[DFT-PBEsol] ordered Cd0.25Hg0.25Zn0.5Se0.5Te0.5 (Pmm2, orthorhombic), 1 + 1 superlattice: average nearest-neighbor distance around Hg (CN = 4) = 2.726 Å